{"compound": "Fe3MoLi4P4", "space_group": "Amm2, no. 38", "system": "(100) plane strained biaxially by -3%", "method": "GGA-PBE", "remark": "doubtful", "total energy per atom referenced to zero strain [meV per atom]": 12.12}
{"compound": "B3 AlAs", "method": "PBE0@PBE", "calculated minimum direct band gap [eV]": 3.196, "measured": "smallest direct gap 3.02 eV (zincblende, 300 K)"}
{"compound": "AlBaGe", "space_group": "P-6m2, no. 187", "method": "GGA-PBEsol", "electronic density of states near the Fermi level (within about 0.2 eV) [states/eV per atom]": 0.568, "Fermi-surface average of v_F [10⁵ m/s]": 4.325}
{"compound": "SnSiS4", "space_group": "P-3m1, no. 164", "method": "GGA-PBE", "E_f [eV/atom]": 0.25}
{"compound": "Hg2Cd3S4Se", "space_group": "R3m", "method": "GGA-PBEsol", "volume per atom [Å^3/atom]": 25.8}
{"compound": "Ga2Cd3Pt3", "space_group": "Pmm2, no. 25", "system": "+1.6% [001] uniaxial strain", "method": "WC", "electronic density of states near the Fermi level (within about 0.2 eV) [states/eV per atom]": 0.335}
{"compound": "Hf2N", "space_group": "P42/mnm, no. 136", "method": "SevenNet-l3i5 (machine-learned potential)", "volume per atom [Å^3/atom]": 15.5}
{"compound": "CuZnO2", "space_group": "R3m", "method": "MACE-MPA-0 (machine-learned potential)", "remark": "without LO-TO splitting", "ω_max(Γ) [1/cm]": 484}
{"compound": "BiSbTe3", "system": "sheet", "method": "GGA-PBEsol", "cell parameter a [Å]": 4.281, "unit-cell parameter b [Å]": 7.433, "mean nearest-neighbour distance [Å]": 3.018, "thickness between the outermost atoms [Å]": 7.459}
{"compound": "VTi3O8", "space_group": "P-4m2, no. 115", "system": "P = 7.5 GPa", "method": "GGA-PBE", "volume per atom [Å^3/atom]": 11.0}
{"compound": "FeLaO3", "space_group": "R-3c, no. 167", "method": "SCAN", "magnetic moment [Bohr magnetons per atom]": 0.83, "measured": "FeLaO3 (orthorhombic perovskite, Pnma): saturation moment per atom 0.0088 μB (single crystal, in a saturating field, weak ferromagnetic moment of canted antiferromagnet)"}
{"compound": "Ga2AlPAs2", "space_group": "Imm2, no. 44", "method": "r²SCAN", "E_f [eV/atom]": -0.54}